Calculated properties

intermetallic CdIn₂ [C2/m]; GGA-PBEsol; G_Hill: 4.10 GPa; Hill-averaged Young's modulus: 11.93 GPa; Poisson's ratio (Hill): 0.454; isotropic aggregate V_P: 2.493 km s⁻¹; transverse wave speed c_T in a polycrystalline solid: 0.724 km s⁻¹; elastic Debye temperature θ_D: 85.00 K
YNbO₄ (yttrium niobium oxide) [P2/c]; MACE-MPA-0+D3(BJ) (machine-learned potential); E_form: -3.31 eV/atom
Sn3GeSi2N8 [Pm], neutral Si vacancy (site 2 of 2), 28-atom cell; GGA-PBE; avg. 1NN radial relaxation around the defect (+ outward, − inward): 0.141 Å; maximum host-atom displacement: 0.334 Å
Ta₂GeTe [Imm2]; GGA-PBEsol; density of states N(E) averaged over approximately E_F ± 0.2 eV: 0.246 states/eV per atom; Fermi velocity averaged over the Fermi surface: 3.739 10⁵ m/s
PtCoO₂ delafossite, O-site N (N(O)), 25% N; RPBE (remark: doubtful); density of states N(E) averaged over approximately E_F ± 0.4 eV: 0.562 states/eV per atom; DOS spin polarization near E_F: -33.71 %
ScSbSeTe₂, neutral antisite Sb on the Sc sublattice (Sb(Sc)) in a sheet, 35-atom cell, from the pure elements; SevenNet-l3i5 (machine-learned potential); formation enthalpy: 2.57 eV
Sn₂Mo₂Se₇S [Pm]; r²SCAN+rVV10 (remark: doubtful: it includes the strain energy of another functional's geometry); E_form: -0.43 eV/atom
ThRu₂Ge₂ (thorium ruthenium germanide) [I4/mmm], (100) surface plane, 8.5 Å film; r²SCAN; surface energy: 1.95 J/m²
intermetallic Ni₃AuIn₂ [I4mm]; MACE-MPA-0 (machine-learned potential); wavenumber of the lowest-lying optical phonon at the Brillouin zone centre (negative if imaginary): 47.83 1/cm
delta′-Ti₂N, (110) surface plane, 5.8 Å film; GGA-PBEsol; density of states N(E) averaged over approximately E_F ± 0.2 eV: 0.994 states/eV per atom
Ta₂VSi₆ (tantalum vanadium silicide) [C222]; GGA-PBE (remark: without LO-TO splitting); highest optical phonon frequency at Γ: 418 1/cm
6H-SiC, neutral C-site vacancy (V(C)) (site 1 of 3), 48-atom cell, C-rich; PET-OMAD-S (machine-learned potential); formation enthalpy: 3.36 eV